r2SCAN predicts that AlN [P63mc] (hexagonal wurtzite, uniaxial [2-1-10] tension superimposed on a constant hydrostatic tensile preload of 2 GPa, other stresses relaxed, stress and strain zeroed after preloading) has a shortest Al–N bond length at peak stress among bonds present in the unstrained crystal of 1.9 Å and a max. Al-N interatomic distance at max. stress (zero-strain neighbor list) of 2.01 Å. r2SCAN+rVV10 predicts that an isolated Cu atom on 2×1-reconstructed Si(100) with each dimer atom capped by one H (remark: this method missed its lab check on barriers; a lower route may have been missed; the adatom is metastable, as it's lower once it enters or rearranges the surface; it may sink or react before it hops; may depend on the cell and k-mesh) has a lowest hopping diffusion barrier of 0.310 eV. r2SCAN+rVV10 predicts that the reaction AsH3(g) → AsH2* + H* (dissociative adsorption) at the two atoms of one dimer (bare As and bare As) on clean β2(2×4)-reconstructed InAs(001) (top-layer dimer, 2.96 nm² cell) has a length of the newly formed As-As bond in the product of 2.44 Å and a bond distance of the new H-As bond in the product state of 1.51 Å. PBEsol on HSE06 geometries gives Al on Zn's site next to a vacancy of Zn in InGaZnO4 [P2/m] (Ga and Zn ordered in rows, charge 0, spin 1/2, about C1 symmetry, nucleus: Zn with 4 O at 1.97 to 2.00 Å, 2.0 Å from the atom with the most spin) (remark: this charge is never the stable one) a zinc-67 nuclear quadrupole coupling constant (NQCC) of 8.18 MHz and an atomic spin population (Voronoi partitioning) of 0.007 electrons. CCSD(T)//ωB97X-D3(BJ) predicts that the gas-phase dissociative electron attachment e⁻ + Te(SiMe3) → Te⁻ + SiMe3 (remark: not checked against measurements) has a thermochemical reaction threshold ΔE(0 K) of 0.98 eV. CCSD(T)//ωB97X-D3(BJ) gives gaseous RhH(CO) (name: carbonylhydridorhodium) (remark: not checked against measurements) a vertical IP of 8.31 eV, an adiabatic ionization energy (AIE) of 8.24 eV, a vertical EA of 0.60 eV, an adiabatic EA of 1.29 eV and a vertical detachment energy (VDE) of the anion of 2.36 eV. harmonic transition-state theory on RPBE//rev-vdW-DF2 gives AlH2* + CoCl2* → AlH2Cl* + CoCl* on CoAl(110) (Al/Co termination) (remark: the saddle is only one stage's, and another may be higher; DFT didn't follow the whole path) a log10 of the forward rate coefficient in s⁻¹ per surface site at 200 °C, for unit coverages of the reactants of 13.0, a log10 of the forward rate coefficient in s⁻¹ per surface site at 300 °C, for unit coverages of the reactants of 13.1 and a log10 of the forward rate coefficient in s⁻¹ per surface site at 400 °C, for unit coverages of the reactants of 13.1. r2SCAN+rVV10 predicts that Ti(NMe2)4 adsorbed on bare Ti(0001) (molecular adsorption, coverage 0.84 nm⁻²) (remark: the slab's magnetism is unchecked; the slab's magnetism is probably much exaggerated; at best metastable, as a reacted form is lower in r2SCAN+rVV10) has a change in work function on adsorption (ΔΦ) of -1.11 eV and an absolute net spin population of the adsorbate from Hirshfeld analysis of 1.44 μB. r2SCAN+rVV10 predicts that the reaction Al* + 3 F* + 2 NH3(g) → Al vacancy + AlF3(NH3)2(g) at a top Al atom (originally bonded to 3 O and 3 F) on fluorinated α-Al2O3(0001), with 15.3 F per nm² (1.37 nm² cell) (remark: not checked against measurements) has a ΔE_rxn per atom removed (overall reaction) of 2.01 eV. B2GP-PLYP-D3(BJ)//ωB97X-D3(BJ) predicts that the gas-phase dissociative electron attachment e⁻ + SnF4(thf) → SnF3(thf)⁻ (as loosely held pieces) + F (thf: tetrahydrofuran) (remark: not checked against measurements) has a thermochemical reaction threshold ΔE(0 K) of 0.99 eV. PBE0-D3(BJ)//ωB97X-D3(BJ) predicts that an intermediate in the gas-phase formation of PtH2(PF3)3 from Pt(PF3)3 and H2 via oxidative addition (spin singlet, original and newly formed bonds coexisting) (remark: not checked against measurements) has a relative enthalpy at 298 K (vs. separated reactants) of -5.7 kJ mol⁻¹. ωB97M-V//r2SCAN+rVV10 predicts that the reaction H* + H* → H2(g) (recombinative desorption) at two bonded surface atoms (Ga-H and N-H) on otherwise clean Al0.5Ga0.5N(10-10) surface (1.27 nm² supercell) (remark: r2SCAN+rVV10 missed its lab check on barriers; one random arrangement of the alloy) has an activation energy of 2.64 eV and a reverse activation energy from the adsorbed products of 0.84 eV.